Ba2SbSnP (0 1 0) surface (space group P21/m, No. 11), slab thickness = 9.2 Å / hybrid DFT (HSE06) / EA: 2.43 eV
SrPbAl2O6 (space group Fm-3m) / PBEsol+D3(BJ) / cell volume per atom: 10.5 Å3/atom
Mg2CdHg4Te7 (space group Cm, No. 8), neutral Te-site vacancy (V(Te)) (site 7 of 7), 42 atoms/cell / WC / calculated largest gap near EF: 0.344 eV / calculated highest occupied to lowest unoccupied eigenvalue gap: 0.344 eV
Pd2Ge (space group P31m, No. 157) / WC / N(E) within ~0.4 eV of EF: 0.240 states/eV per atom
AgAuAl2O4 (space group P-6m2, No. 187), neutral Ag-site vacancy (V(Ag)), pure-element reservoirs, 32-atom supercell / SCAN (remark: doubtful: it includes the strain energy of another functional's geometry) / formation enthalpy: 0.37 eV
CmCl3 (0001) surface (space group P63/m, No. 176), slab thickness = 6.2 Å / HISS / largest local spin magnetic moment μ_spin: 6.838 μ_B
tantala (space group Cmcm, No. 63), neutral Ta-site vacancy (V(Ta)), 42-atom cell, O-rich growth conditions / BLYP (remark: doubtful: it includes the strain energy of another functional's geometry) / formation enthalpy: 4.88 eV
Mg5In6Al (space group Immm), (001) surface, 20.4 Å film / DFT (PBEsol) / surface energy: 0.66 J m-2